At the PBEsol + Boltzmann transport level, YMgCu4 [F-43m, no. 216] (remark: the same calculation in r2SCAN missed its lab check) shows a phonon-limited resistivity at 295 K of 13.3 μΩ cm, a phonon-limited resistivity at 373 K of 17.3 μΩ cm and a phonon-limited resistivity at 673 K of 33.7 μΩ cm.
According to r²SCAN+rVV10, benzene adsorbed on hydroxylated anatase TiO2(001), with 4.7 terminal OH per nm² (adsorbed as the whole molecule, 0.78 per square nanometre) (remark: not checked against measurements; the real surface's reconstruction is left out) has an adsorption energy (negative if bound) of -0.56 eV.
At the PBEsol on HSE06 geometries level, the hydrogen-hydrogen pair (H_{i}–H_{i}) in HfZrO4 [Pc, no. 7] (polar orthorhombic phase, Hf and Zr in alternate (001) planes, charge -1, spin 1/2, about C1 symmetry, nucleus: Zr with 7 O at 2.06 to 2.33 Å and 1 H at 2.22 Å, 3.71 Å from the atom with the most spin) (remark: this charge is never the stable one) shows a net spin on the atom (in its Voronoi cell) of 0.144 electrons.
At the transition-state theory on ωB97M-V//r²SCAN+rVV10 level, dimethylbis(methylcyclopentadienyl)hafnium adsorbed on model SiOCH: methylated a-SiO2, 2.8 Si-CH3 nm⁻², 1.4 OH nm⁻² (1.45 nm² surface unit cell, gas-phase pressure of 10 Pa) (remark: not checked against measurements; one patch of a glass that a learned potential made; the slab may have a lower form) shows a log10 of the equilibrium fractional coverage by the intact molecule, ignoring reactions (250 °C) of -6.2.
According to ωB97X-D3(BJ), gaseous SbMe2(iPr)⁺ (doublet, cation of: isopropyldimethylantimony) has a Hirshfeld charge on the Sb atom of 0.63 e, a Hirshfeld charge on each methyl ligand of 0.09 e, a Hirshfeld charge on the isopropyl ligand of 0.20 e, a Hirshfeld spin population on the Sb atom of 0.69, a Hirshfeld spin population on each methyl ligand of 0.08 and a Hirshfeld spin population on the isopropyl ligand of 0.15.
At the rev-vdW-DF2 level, the NiSi2 (331) surface [Fm-3m, no. 225] (outer planes as cut: Ni/Si/Si/Ni at depths of 0.0/0.3/0.9/1.2 Å) (remark: not checked against measurements) shows a work function of 4.84 eV. Measurements on NiSi2 (Fm-3m) find a work function of 5.03 eV.
At the rev-vdW-DF2 level, a bilayer of α-In2Se3-type Ga2S3 (fourfold side up) on α-In2Se3-type Ga2S3 (fourfold side down) in AbBcA CaBbC stacking (stacking sequence read from the bottom up, capital letters denote anions) (remark: not checked against measurements) shows a valence band maximum relative to the vacuum above of -5.521 eV and a conduction band minimum relative to the vacuum above of -3.985 eV.
At the r²SCAN + transition-state theory with a kT/h prefactor level, a dangling bond on a Si atom bound to one O and two other Si atoms in the vicinity of the interface of HfO2-capped nitrided SiO2 on Si(001) (0.4 Å into the Si from interface 4, the lower (001) face of Si against SiO2, total charge 0, reaction: Si• + H2 → Si-H + H) (remark: one path at one site in one model; the released atom ends up bonded, not free; more than one step, with one saddle converged; the same calculation in HSE06 missed its lab check) shows a log10 of the zero-point-corrected forward rate per second (at 125 °C) of 2.1 and a log10 of the zero-point-corrected forward rate per second (at 400 °C) of 6.8.
According to transition-state theory on rev-vdW-DF2//r²SCAN+rVV10, the reaction HfCp(NMe2)3 → C11H22HfN3* + H* (by C-H scission; HfCp(NMe2)3 = (cyclopentadienyl)tris(dimethylamido)hafnium) at a full inhibitor layer of 1,3-dimethylimidazol-2-ylidene (bound by IMe → C5H7N2* + ½ H2; 3.4 per nm²), less one molecule per cell, on clean (111) facet of Cu (1.48 nm² surface unit cell, gas-phase pressure of 10 Pa) (remark: not checked against measurements; a higher saddle may lie on the way; a product has no bond to the surface, and might desorb; an unconfirmed saddle; the inhibitors move aside, over an unknown barrier; with estimated vibrations) has a log10 of the reverse rate constant in s⁻¹ (250 °C) of 9.2.
According to PBEsol, the surface step with line direction [1-11] on the (110) plane of WSi2 (C11b structure, unreconstructed, one layer high, from the vicinal (3 2 -1) surface with terraces 9.8 Å wide, third lowest-energy edge termination in PBEsol at midway chemical potentials, whose least coordinated atom is W with 5 neighbours, with 1 fewer Si atom per period than the crystal and its terraces would have) (remark: the same calculation in r2SCAN+rVV10 missed its lab check) has a step formation energy per period (chemical potentials midway between the pure elements' limits) of 1942 meV, a step formation energy per length (chemical potentials midway between the pure elements' limits) of 429.7 meV/Å, a step formation energy per period (W-rich, at pure W's chemical potential) of 1607 meV and a step formation energy per period (Si-rich, at pure Si's chemical potential) of 2277 meV.
According to PBEsol on r²SCAN geometries, Co interstitial in a-SiO2 (midgap Fermi level) (remark: not checked against measurements; a learned potential made the glass) has a most stable charge state of 1 e.
According to rev-vdW-DF2, an ordered monolayer of the alkene C14H25F3 (Si-H* + R-CH=CH2 → Si-CH2CH2R*, R = 12,12,12-trifluorododecyl) on (2×1)-reconstructed Si(100) surface with each dimer atom capped by a single H (coverage 3.38 molecules nm⁻², 2 per surface cell) (remark: this kind of calculation missed its lab check; such tilts were far too large) has a mean tilt of the tails from the surface normal of 51.5 degrees.
At the HSE06 (relaxed in HSE06) level, an H-occupied O vacancy in amorphous Ga-Zn oxide with Ga:Zn = 1:1 (remark: a learned potential made the glass; not checked against measurements; the RPA puts such levels lower in energy; some of its traps are shallow in r2SCAN, and may ionise in a larger cell) shows a standard deviation over sites of the transition level (+1/-1) of 0.27 eV and a standard deviation over sites of the transition level (+1/-1, after any downhill hop at each charge) of 0.27 eV.
At the ωB97M-V/SMD//B3LYP-D4 level, the aqueous cleavage of the Si-O bond of Si(OSi(OH)3)2F-OSi(OH)3 (a cluster model of SiO2) by HF with H3O⁺ (3 additional explicit water molecules, 1 M preassociated etchant, associative pathway) (remark: this method missed its lab check; the change with temperature is unreliable) shows a Gibbs energy barrier at 80 °C (largest rise from the reactants or any minimum reached first) of 80.7 kJ/mol and a log10 of the Eyring rate per bond in s⁻¹ (80 °C, 1 mol/L of preassociated etchant) of 0.9.
According to optB88-vdW//r²SCAN+rVV10, the reaction RuO4 → RuO4* (between the inhibitors) at a full inhibitor layer of CF3COOH (bound by CF3COOH → C2O2F3* + ½ H2; 6.3 per nm²), less one molecule per cell, on bare Ru(0001) (1.57 nm² cell) (remark: not checked against measurements; the inhibitors move aside, over an unknown barrier; the top may be a constrained point on the way into the layer) has a transition-state energy (relative to the separated reactants) of 0.60 eV and an activation barrier (from the adsorbed state) of 0.92 eV.
According to ωB97M-V//ωB97X-D3(BJ), the gas-phase dissociative ionization e⁻ + HfCpMe2 → HfCpMe⁺ + CH3 + 2 e⁻ (remark: not checked against measurements) has a thermochemical threshold energy at 0 K of 9.19 eV.
At the r2SCAN level, tantalum in an interstitial position (Ta_{i}) in CoSi2 [Fm-3m, no. 225] (remark: not checked against measurements) shows a formation energy relative to that of Ta's most stable site (extreme Co-rich limit, where a native defect costs no energy) of 0.00 eV, a formation energy relative to that of Ta's most stable site (extreme Si-rich limit, where a native defect costs no energy) of 0.00 eV and a formation energy relative to that of Ta's most stable site (chemical potentials midway between their two extremes) of 0.00 eV.
At the r²SCAN+rVV10//rev-vdW-DF2 level, chd adsorbed on Mo(110) precovered with 10.7 H per nm² (1.12 nm² cell, chd: 1,3-cyclohexadiene) (remark: the same calculation in rev-vdW-DF2 missed its lab check on clean surfaces) shows an adsorption energy (negative if bound) of -2.66 eV and a change in adsorption energy from the clean surface (positive if weaker) of 0.38 eV.
At the optB88-vdW//rev-vdW-DF2 level, the dissociation of adsorbed NH2 into adsorbed NH and H on the Hf/N-terminated HfN(100) surface (remark: not checked against measurements; the program warned about an electronic state) shows a reaction energy (each species adsorbed separately) of 0.47 eV.
At the LAK with a full core hole on r²SCAN geometries level, an O atom (neighbours Zn at 1.93 Å (which has 4 O), Zn at 1.99 Å (4 O), Ga at 2.06 Å (5 O), In at 2.12 Å (6 O)) in amorphous In-Ga-Zn oxide (In:Ga:Zn = 1:3:6) (defect-free, quenched sample 4, 1 eV broadening, energy scale calibrated to ZnO's measured peak) (remark: such values missed their lab check; a learned potential made the glass) shows an onset of the O K-edge absorption (where the cross-section reaches 0.25 Mb) of 532.38 eV, a centroid of the O K-edge absorption (over 528 to 548 eV) of 538.80 eV, a peak energy of the O K-edge absorption (1st of 3 peaks) of 534.8 eV, a peak energy of the O K-edge absorption (2nd of 3 peaks) of 538.1 eV and a peak energy of the O K-edge absorption (3rd of 3 peaks) of 540.6 eV.
According to scalar-relativistic PBE0, an isolated neutral Zr–Ta atom pair (lowest state found, referenced to the free atoms) (remark: not checked against measurements; lacks spin-orbit coupling, which matters here) has an interaction energy (1.8 Å apart) of -0.151 eV and an interaction energy (2 Å apart) of -2.666 eV.
According to r²SCAN+rVV10, one Ar atom in a-C:H network whose H atomic fraction is 36% (represented by C96H54) (one simulation cell's bottleneck, ring of 27 C atoms, centered 1.47 Å from the closest atom of the pristine glass, closest contact Ar···H = 2.23 Å) (remark: not checked against measurements; the glass is a bond-switching model) has a barrier to permeation (highest point of the easiest path through the glass, relative to the free gas) of 2.07 eV, a barrier to diffusion (highest point of the easiest path through the glass, relative to the lowest site) of 1.82 eV and a zero-point correction to the barrier to permeation of 0.03 eV.
At the r²SCAN+rVV10 level, a free-standing (100) slab of nonpolar orthorhombic (Pbcn) ZrO2 with 6 cation layers (indices based on a 5.0 × 5.6 × 5.2 Å unit cell, -1.5% in-plane biaxial strain, no adsorbates) (remark: not checked against measurements) shows an energy of the equally strained crystal that it was cut from relative to the bulk monoclinic (P21/c) phase without strain of 141.4 meV per cation.
At the HSE06 on r²SCAN geometries level, an O atom (neighbours Zn at 1.91 Å (which has 4 O), Ga at 1.94 Å (4 O), Zn at 2.14 Å (5 O), In at 2.15 Å (6 O); 3.27 Å from the defect) at an O vacancy holding two H (charge +1; as H2; the missing O was bonded to 1 In, 1 Ga and 1 Zn; nearest metals Ga at 2.0 Å, Zn at 2.0 Å, In at 2.9 Å, Ga at 3.1 Å and Ga at 3.2 Å) in amorphous oxide with a metal composition of In:Ga:Zn = 1:2:1 (remark: not checked against measurements; a learned potential made the glass; this form is never the stable one in HSE06) shows an isotropic ¹⁷O hyperfine coupling of -27.0 MHz, a principal ¹⁷O hyperfine value (smallest in size) of -19.2 MHz, a principal ¹⁷O hyperfine value (middle in size) of -19.3 MHz and a principal ¹⁷O hyperfine value (largest in size) of -42.5 MHz.